{"compound": "ScAl", "space_group": "Pm-3m", "system": "vacancy-mediated migration of Be, on the Sc sublattice, in a pair with one Sc vacancy", "method": "r2SCAN", "q_Bader(Be) at the transition state [e]": -0.85, "transition-state beryllium magnetic moment [μB]": 0, "transition-state relaxation volume [Å³]": -14.6, "minimum Be-Sc distance at the transition state [Å]": 2.58, "minimum Be-Al distance at the transition state [Å]": 2.68}
{"compound": "H3PO4/H3O⁺ pathway for Si–N cleavage of the SiO_xN_y model cluster Si(OSiH3)(NH2)2-NHSiH3 in water", "system": "with 3 extra water molecules treated explicitly, 1 mol L⁻¹ preassembled etchant, via an associative pathway", "method": "LC-ωPBE-D3(BJ)/SMD//B3LYP-D4", "remark": "this method missed its lab check", "ΔG(separated reactants → reactant complex) at 25 °C [kJ/mol]": -17.4, "free energy of the Si–O bond-forming transition state TS1 relative to the isolated reactants at 25 °C [kJ/mol]": -13.1, "relative free energy ΔG of the adduct IM1 at 25 °C (separated reactants taken as zero) [kJ/mol]": -83.1, "G_rel(TS2) at 25 °C (Si–O bond making, isolated reactants = 0) [kJ/mol]": -44.7, "ΔG(IM2) relative to isolated reactants (adduct, T = 25 °C) [kJ/mol]": -75.2, "free energy of the H-transfer transition state TS3 relative to the isolated reactants at 25 °C [kJ/mol]": -73.3}
{"compound": "rock-salt magnesium oxide", "system": "point defect B_O, charge q = 0, 2S = 3, n_def = 1×10²⁰ cm⁻³", "method": "HSE06 (partly with r2SCAN force constants) + T-matrix and Boltzmann transport", "remark": "the same calculation in r2SCAN missed its lab check; leaves out scattering by the defect's spin or reorientation", "mean phonon-defect scattering rate τ⁻¹ at 2 THz from the mass perturbation VM alone [ns⁻¹]": 0.0037, "mean phonon-defect scattering rate τ⁻¹ at 3 THz from the mass perturbation VM alone [ns⁻¹]": 0.018, "mean phonon-defect scattering rate τ⁻¹ at 4 THz from the mass perturbation VM alone [ns⁻¹]": 0.051, "mean phonon-defect scattering rate τ⁻¹ at 6 THz from the mass perturbation VM alone [ns⁻¹]": 0.20, "mean phonon-defect scattering rate τ⁻¹ at 8 THz from the mass perturbation VM alone [ns⁻¹]": 0.28, "mean phonon-defect scattering rate τ⁻¹ at 12 THz from the mass perturbation VM alone [ns⁻¹]": 10}
{"compound": "gaseous PH2(OtBu)", "system": "name: (tert-butoxy)phosphine", "method": "G0W0@ωB97X-D3(BJ)//ωB97X-D3(BJ)", "binding energy of occupied level 1, counted from the highest, with levels of like energy grouped [eV]": 9.6, "binding energy of occupied level 2, counted from the highest, with levels of like energy grouped [eV]": 10.6, "binding energy of occupied level 3, counted from the highest, with levels of like energy grouped [eV]": 11.5, "binding energy of occupied level 4, counted from the highest, with levels of like energy grouped [eV]": 12.7, "binding energy of occupied level 5, counted from the highest, with levels of like energy grouped [eV]": 13.1, "binding energy of occupied level 6, counted from the highest, with levels of like energy grouped [eV]": 13.4}